DFT results

Pb3Sn2S2Se3 in R3m; SevenNet-0 (machine-learned potential); E_f -0.5 eV/atom
MgAlPSe in R3m; HSE06 hybrid DFT; E_f -1.0 eV/atom